Calculated properties

RPBE//rev-vdW-DF2 predicts that the reaction HCOOH* → HCO* + OH* on Ru(10-15) precovered with 1.2 chd per nm² (1.69 nm² cell, chd: 1,3-cyclohexadiene) has a forward barrier E_a,fwd, referenced to the adsorbed reactant of 0.39 eV and an E_a,rev (from separately adsorbed products) of 0.69 eV. HSE06 on r2SCAN+rVV10 geometries predicts that monoclinic Hf0.5Zr0.5O2, space group P21/c, with Sr on 3.12% and Ta on 6.25% of cation sites (zero external stress, random alloy modelled by one Zr15Hf14Ta2SrO64 SQS) (remark: not checked against measurements) has an energy relative to the polar orthorhombic Pca2_1 phase of -59.3 meV per formula unit. r2SCAN predicts that magnesium at the gallium position paired with hydrogen at an interstitial site (Mg(Ga)–H(i)) in zinc-blende GaAs (charge 0, atom: As with 1 H at 1.52 Å and 3 Ga at 2.46 to 2.49 Å, 1.5 Å from the defect) has a QTAIM atomic charge of As in the ground state of -0.23 e and a defect-induced change in the Bader charge on arsenic of 0.44 e. r2SCAN predicts that an In atom (bonded to 5 O; 3.99 Å from the defect) at an O vacancy (charge +2; the missing O was bonded to 2 Ga; nearest metals Ga at 1.9 Å, Ga at 2.7 Å, Ga at 2.8 Å, In at 2.8 Å and Ga at 3.1 Å) in amorphous indium-gallium oxide (1:2 In:Ga) (remark: not checked against measurements; a learned potential made the glass; without the cell's charged background, about 0.2 eV higher per unit of positive charge; with the core hole its sign may differ) has an In 1s binding energy shift without final-state effects, relative to the In average in the defect-free film of 0.39 eV and an In 1s binding energy shift without final-state effects, relative to the same atom in the absence of the defect of -0.04 eV. r2SCAN predicts that bcc Mo symmetric tilt Σ9 (114)/[1-10] GB with Ga solute (Γ = 1/0.84 atoms/nm²) (remark: only its sign was checked against measurements) has a Rice-Wang strengthening energy per solute atom (positive = strengthening, negative = embrittling), solute in its most stable site on either fracture surface of -1.11 eV and a Δ(2γ_int), solute at its most stable site on either fracture surface of -0.21 J m-2. r2SCAN ΔSCF on HSE06 geometries gives an Al atom (bonded to 4 O at 1.69 to 1.82 Å; 3.3 Å from the defect's centre; 2.7 Å into the amorphous Al2O3 from the interface) at a Si dangling bond (backed by two Si and one O) with P in place of the Si (charge 0; 0.5 Å into the Si from the interface) in a stack of Al2O3 on Si(001) (remark: atoms' shifts narrowly missed their lab check; one small model of the interface; the frozen core made Al's shifts 12% off in test molecules) a ΔBE (Al 2p, same atom, with defect minus without) of -0.07 eV. HSE06 on r2SCAN+rVV10 geometries gives a bilayer of ZrSSe (S-Zr-Se from the bottom) on SnS2 in AbC BcA stacking (sites lettered from the bottom, anions in capitals, strained to a common lattice) (remark: not checked against measurements) an E_v(Γ) vs. top-surface vacuum level of -6.373 eV, a proportion of the valence-band-edge state localised in layer 1 from the bottom of 0.00 %, a proportion of the valence-band-edge state localised in layer 2 from the bottom of 100 %, an E_C(M) − E_vac,top of -5.170 eV, a layer-resolved CBM weight (layer 1, numbered bottom to top) of 39 % and a layer-resolved CBM weight (layer 2, numbered bottom to top) of 61 %. HSE06 predicts that interstitial H in amorphous In-Ga-Sn oxide (In:Ga:Sn = 4:1:1) (mean over 3 sites with 1 In + 1 Sn around the site, Fermi level at the conduction band minimum, against ½H2) (remark: a learned potential made the glass; not checked against measurements) has a formation energy of the defect with charge -1 (non-hydride configurations excluded at charge -1) of 1.63 eV. r2SCAN predicts that Br trapped at a vacancy of Mo in MoN (Pnma, No. 62) (Br environment: 5 Mo + 6 N, off-lattice host N) has a Br vibrational energy ħω (lowest of three modes, frozen host lattice) of 18 meV, a Br LVM energy (middle of 3 modes, fixed host) of 31 meV and a ħω_max of the three Br modes (fixed host) of 39 meV. r2SCAN-D4//ωB97X-D3(BJ) predicts that the gas-phase reaction Hf(MeCp)2(CH3)2 + SiF(OH)(OSiH3)2 → Hf(OSiF(OSiH3)2)(MeCp)2(CH3) + CH4 (second reactant: a molecular model of a silanol beside a fluoride; surface modeled: silica) (remark: not checked against measurements) has an enthalpy change of the reaction at 298 K of -218.8 kJ/mol. transition-state theory with Eckart tunneling on ωB97M-V//ωB97X-D3(BJ) gives the ligand redistribution Ru(CH3)2Cl2(g) + Al(CH3)3(g) → Ru(CH3)3Cl(g) + Al(CH3)2Cl(g) (remark: not checked against measurements; in ωB97M-V at 300 °C it's limited by collisions, so only an upper bound; needs a change of spin, so may be far slower; overstated, as the saddle lies below the reactants) a log10 of the per-collision reaction probability at 100 °C for the triplet pathway in the high-pressure limit of 0.0, a log10 of the per-collision reaction probability at 200 °C for the triplet pathway in the high-pressure limit of 0.0, a log10 of the per-collision reaction probability at 300 °C for the triplet pathway in the high-pressure limit of 0.0 and a log10 of the per-collision reaction probability at 400 °C for the triplet pathway in the high-pressure limit of -0.3. r2SCAN+rVV10 gives the reaction O-H* + O-B(NMe2)2* → (O)2B(NMe2)* + HNMe2 (later ligand exchange; following O-H* + B(NMe2)3 → O-B(NMe2)2* + HNMe2; the grafted B is bonded to one O of the surface) on amorphous SiO2 with 4.1 OH per nm² (1.45 nm² cell) (remark: one patch of a glass that a learned potential made) an E_HOMO (slab, vs. vacuum, before reaction) of -5.26 eV, a slab ε_LUMO referenced to the vacuum level (before reaction) of -1.63 eV and a change in the slab's outward dipole per supercell on going from the initial surface to the saddle point of 0.71 e Å. r2SCAN predicts that interstitial Cr in wurtzite AlN (P63mc) (charge +3, 3 unpaired electrons) has a chromium–aluminum distance for the 2 closest aluminum neighbors of 2.33 Å, a force constant k of the Cr–Al stretch (2 nearest Al atoms) of 10.6 eV/Å², a distance between Cr and its 6th closest N neighbour of 2.36 Å, a k_stretch(Cr–N) for the 6th nearest N of -1.4 eV/Å², a 3rd shortest Cr–Al interatomic distance of 2.42 Å and a Cr–Al stretching force constant for the 3rd nearest Al atom of 8.2 eV/Å². DD-r2SCAN predicts that a zirconium interstitial (Zr(i)) in m-ZrO2 (total magnetic moment 0 μB for q = +4 and 1 μB for q = +3) (remark: an unsure charge correction; the host also self-traps holes; such values missed their lab check) has a vertical emission energy for recombination of a valence band hole with the defect in charge state +3 of 2.42 eV and a vertical optical ionization energy, hole to the valence band, initial charge state +4 of 4.17 eV. one-shot HSE06 on r2SCAN+rVV10 orbitals and geometries gives a free-standing (-101) slab of monoclinic (P21/c) HfO2 with 8 cation layers (3 HCl(ads) per side per cell, cell area 35 Å²) (remark: not checked against measurements; some molecules are loosely bound and turn easily; sensitive to the arrangement of H) an IP − IP_bare (each from the bulk valence band edge and averaged over both faces) of 1.75 eV. HSE06 (partly with r2SCAN force constants) + T-matrix and Boltzmann transport gives C on N's site in beta-Si3N4 (P63/m) (2c (on the threefold axis) N site, charge +1, C relaxed off the site, no free-carrier scattering, 1e20 defects/cm³, averaged over directions) (remark: the same calculation in r2SCAN missed its lab check on dopants that give free carriers; the defect's scattering is probably a little low; this method makes the pure crystal's conductivity far too high; a defect's relative effect may be much too large) a decrease in the lattice contribution to the thermal conductivity at 300 K of 32 %. PBEsol on r2SCAN geometries predicts that W on Ru's site at the top of the slip by [001] on (110) in RuAl (Pm-3m, No. 221) (remark: not checked against measurements; the straight path's top, though a path that relaxes sideways is lower) has a segregation energy at the site closest to the fault plane (negative = bound) of -0.185 eV and an E_seg at the near-fault site favoured by r2SCAN but not by this method, negative for binding of -0.087 eV. HSE06-D3(BJ)//r2SCAN+rVV10 predicts that the ligand transfer Cl* + CH3COOH → CH3COO* + HCl, which hands CH3COO to a top Cu atom (originally bonded to 3 Cl) on (110) CuCl surface (lateral cell area of 1.60 nm²) (remark: r2SCAN+rVV10 missed its lab check on barriers; no saddle was found; the ligand ends on another atom; the product has a lower form; the whole slab distorted, so it may not be the real surface) has an activation energy E_a, referenced to the adsorbed state of 1.92 eV. B2GP-PLYP-D3(BJ)//ωB97X-D3(BJ) predicts that the gas-phase dissociation VEt3(OH) → VEt3 + OH (remark: not checked against measurements) has a ΔE_diss(0 K) of 4.53 eV. r2SCAN gives germanium dangling bond with two Ge neighbors and one O neighbor, near the interface between Ge(001) and HfO2 (0.4 Å into the Ge from interface 2, the lower (001) face of Ge against HfO2, total charge 0, reaction: Ge-H → bare Ge + H in a nearby bond) (remark: one path at one site in one model; only H's modes are counted; not checked against measurements) a ΔZPE of the forward barrier for H of -0.066 eV, a ΔZPE of the forward barrier for D of -0.046 eV, a zero-point correction to the reverse barrier with hydrogen of -0.046 eV, a ΔZPE‡_rev (D) of -0.032 eV, a zero-point energy correction to the reaction energy, with hydrogen of -0.020 eV and a zero-point energy contribution to ΔE of reaction, with deuterium of -0.014 eV. DD-PBE0 on HSE06 geometries gives platinum at the titanium position (Pt(Ti)) in rutile (TiO2) (charge -1, spin 1/2, about D2h symmetry, nucleus: Pt with 6 O at 2.02 to 2.08 Å, part of the defect and with the most spin) an atomic spin population (Voronoi partitioning) of 0.395 electrons. r2SCAN gives interstitial Ca in amorphous TiO2 (for q = +2, averaged over cells with only the lowest-energy site of each counted) (remark: this method missed its lab check; a learned potential made the glass) a d_min(Ca–X), X = any neighbouring atom of 2.22 Å. HSE06 on r2SCAN geometries predicts that an extra Tl atom in porous organosilicate glass (SiCOH) with two methyl groups to three Si (mean over cells' lowest sites) (remark: not checked against measurements; the glass is a bond-switching model; inside a band) has a (2+/+) thermodynamic transition level above the valence band edge of -0.32 eV. ωB97M-V/SMD//B3LYP-D4 gives the aqueous cleavage of the Si-O bond of Si(OH)2-O in the ring Si(OH)2O(SiH2O)4 (a cluster model of SiO2) by two HF (3 additional explicit water molecules, 1 M preassociated etchant, associative pathway) (remark: this method missed its lab check) an electronic energy of the entrance-channel complex relative to the separated-reactant asymptote of -39.6 kJ/mol, a TS1 electronic energy relative to infinitely separated reactants (Si-F bond forming, 2 H transfers) of -18.7 kJ/mol, an electronic energy of INT1 (adduct) relative to the isolated reactants of -36.0 kJ/mol, an electronic energy of TS2 (H transfer) relative to the separated reactants of -30.0 kJ/mol, an E_el(INT2, adduct) − E_el(separated reactants) of -32.1 kJ/mol and a ΔE_el(separated reactants → product complex) of -56.7 kJ/mol. r2SCAN+rVV10 gives the reaction SbH3(g) → SbH2* + H* (dissociative adsorption; SbH2 goes to the Ga atom and H to the Sb atom) at two bonded surface atoms (bare Ga and bare Sb) on clean GaSb(110) (1.58 nm² cell) a ZPE(TS) − ZPE(adsorbed state) of -0.07 eV, a ZPE correction to the apparent activation barrier, measured from the separated reactants of -0.02 eV, a change in the pre-reaction adsorption energy on including ZPE of 0.05 eV and a difference in zero-point energy between the product and the separated reactants (product minus reactants) of 0.02 eV. HSE06 predicts that HfO2 in the monoclinic P21/c phase, La substituting on 6.25% of cation sites and H on 3.12% of anion sites (zero external stress, random alloy modelled by one Hf30La2O62H2 SQS) has an average clamped static dielectric constant of 17.7, a lowest principal static κ at fixed strain of 15.0, an intermediate principal low-frequency dielectric constant at constant strain, ionic plus electronic of 18.4 and a largest principal static dielectric constant at fixed strain of 19.7. r2SCAN+rVV10 on r2SCAN geometries gives an extra La atom in amorphous HfSiO4 (charge +3, Fermi level at mid-gap, mean over cells' lowest sites) (remark: not checked against measurements; a learned potential made the glass; the glass settled further in some cells) an E_sol vs. bulk La of -5.36 eV and an E_sol vs. isolated La atom of -9.57 eV. LAK on r2SCAN geometries gives an O atom (bonded to 2 Ga and 1 Zn; 3.83 Å from the defect) at interstitial H (charge -1; as a hydroxyl; nearest metals Zn at 2.4 Å, Ga at 2.5 Å, Ga at 2.6 Å, Zn at 2.6 Å and Ga at 2.9 Å) in amorphous gallium-zinc oxide (1:1 Ga:Zn) (remark: such values missed their lab check; a learned potential made the glass; metals trap two of the electrons) an oxygen-17 quadrupolar coupling C_Q of 5.38 MHz. r2SCAN+rVV10//rev-vdW-DF2 predicts that the reaction Sc(Me-amd)Cp2* → Sc(CH3NC(CH3)NCH2)Cp2* + H* on Al/Sc-terminated Al3Sc(111) precovered with 10.3 Sc per nm² (2.03 nm² cell, Me-amd: N,N'-dimethylacetamidinate) (remark: the same calculation in rev-vdW-DF2 missed its lab check on clean surfaces' barriers; further bonds break past the saddle) has a transition-state energy relative to the gas-phase reactant of -4.15 eV. DD-PBE0 on HSE06 geometries predicts that Ru on Si's site in 4H-SiC (P63mc) (4H polytype, charge -1, spin 1/2, on the hexagonal site of Si, about Cs symmetry, nucleus: Ru with 4 C at 2.00 to 2.07 Å, part of the defect and with the most spin) (remark: transition-metal guests' couplings missed their lab check; the orbital term is left out, and may be large) has an A_iso(¹⁰¹Ru) of 20.4 MHz and a b(¹⁰¹Ru) [A∥ = a + 2b] of -28.2 MHz. ωB97M-V/SMD//B3LYP-D4 gives the aqueous cleavage of the Y-O bond of Y(OH)2(H2O)-OY(OH)2(H2O) (a cluster model of Y2O3) by H2O2 (keeping its O-O bond) (3 further explicit waters, etchant at 1 mol/L, a path on which the metal first binds the new group) (remark: this method missed its lab check; the change with temperature is unreliable; the metal has fewer neighbors than in many solids, so may react far more easily than its film; the metal may hold too few waters; ωB97M-V's barriers on metals are below measured ones; forms with a further bridge, which can be much lower, were left out) a Gibbs free energy barrier at 80 °C (largest rise from the reactants or any preceding minimum, including off-path minima) of 50.7 kJ/mol and a log10 of the pseudo-first-order Eyring rate constant per bond in s⁻¹ at 80 °C and 1 mol/L etchant of 5.4. RPBE on r2SCAN+rVV10 geometries gives wurtzite ZnO(0001) sandwiched between short-circuited Ti(0001) electrodes (N = 8 cation planes, hexagonal close-packed Ti strained to the film, monodomain) (remark: not checked against measurements; an electrode reconstructed; an interface reacted; carriers spilled into the film in r2SCAN+rVV10, so barriers and fields reflect a pinned band edge, not the interface) an E_z in the film (+z along the out-of-plane polarization) of 3.2 MV/cm.